Simulation summary

rhombohedral ordered In0.875Ga0.125P0.625Sb0.375 (space group R3m), ε_biax = +1.5% in the (0001) plane; DFT (PBEsol); volume per atom 28.5 A^3/atom